First-principles data

Mo(110) with adsorbed CHCHCH; rev-vdW-DF2; shortest interfacial C–Mo bond, adsorbate C to surface Mo 2.18 Å; C-H bond length of the adsorbed species 1.10 Å; longest C-C bond length in the adsorbate 1.52 Å